| crystal | symmetry | functional | result |
|---|---|---|---|
| monoclinic Na3Fe(AsO4)(BO3) | P2_1/m | r2SCAN+U | mean Bader charge (Na) 0.89 e; mean Bader charge (Fe) 1.96 e; mean Bader charge (B) 2.39 e; mean Bader charge (As) 2.83 e; mean Bader charge (O) -1.41 e |
| orthorhombic CaIn4Ga2 | Cmmm | r²SCAN | mean Bader charge (Ca) 1.42 e; mean Bader charge (In) -0.05 e; mean Bader charge (Ga) -0.60 e |
| triclinic C7H5NO4 | P-1 | r2SCAN+rVV10 | mean Bader charge (C) 0.28 e; mean Bader charge (H) 0.22 e; mean Bader charge (O) -0.86 e; mean Bader charge (N) 0.40 e |
| monoclinic Ra3IrO6 | C2/m | r²SCAN | mean Bader charge (Ra) 1.61 e; mean Bader charge (Ir) 2.29 e; mean Bader charge (O) -1.19 e |
| tetragonal Hf4AlGe | I422 | r²SCAN | mean Bader charge (Hf) 0.74 e; mean Bader charge (Al) -0.78 e; mean Bader charge (Ge) -2.17 e |
| C7H2BrF4NO | P-1 | r2SCAN+rVV10 | mean Bader charge (C) 0.47 e; mean Bader charge (H) 0.38 e; mean Bader charge (O) -0.75 e; mean Bader charge (N) -0.64 e; mean Bader charge (Br) 0.06 e; mean Bader charge (F) -0.67 e |
| LaRhPb | P-62m | r²SCAN | mean Bader charge (La) 1.41 e; mean Bader charge (Rh) -1.11 e; mean Bader charge (Pb) -0.31 e |
| tetragonal HfZn2Al | P4/mmm | r²SCAN | mean Bader charge (Hf) 1.14 e; mean Bader charge (Zn) -0.61 e; mean Bader charge (Al) 0.07 e |
| CoZn2Si | P63/mmc | r²SCAN | mean Bader charge (Co) -0.80 e; mean Bader charge (Zn) 0.29 e; mean Bader charge (Si) 0.22 e |
| orthorhombic Y2Rh | Pnma | r²SCAN | mean Bader charge (Y) 1.37 e; mean Bader charge (Rh) -2.75 e |
| monoclinic Sc2Co2Sn | C2/c | r²SCAN | mean Bader charge (Sc) 1.50 e; mean Bader charge (Co) -1.09 e; mean Bader charge (Sn) -0.84 e |
| orthorhombic RaGdCuS3 | Cmcm | r²SCAN | mean Bader charge (Ra) 1.53 e; mean Bader charge (Gd) 1.90 e; mean Bader charge (Cu) 0.41 e; mean Bader charge (S) -1.28 e |
| tetragonal CaRh2Zn2B | P4/mmm | r²SCAN | mean Bader charge (Ca) 1.42 e; mean Bader charge (Rh) -0.58 e; mean Bader charge (Zn) -0.05 e; mean Bader charge (B) -0.18 e |
| cubic ordered Mg0.125Zn0.875Se | F-43m | r²SCAN | mean Bader charge (Mg) 1.64 e; mean Bader charge (Zn) 0.84 e; mean Bader charge (Se) -0.94 e |
| monoclinic ReH2Br6 | P2_1/c | r2SCAN+rVV10 | mean Bader charge (Re) 1.45 e; mean Bader charge (H) 0.28 e; mean Bader charge (Br) -0.34 e |
| tetragonal Ca2Pd2AgAu5 | P4/mbm | r²SCAN | mean Bader charge (Ca) 1.44 e; mean Bader charge (Pd) -0.34 e; mean Bader charge (Ag) 0.11 e; mean Bader charge (Au) -0.46 e |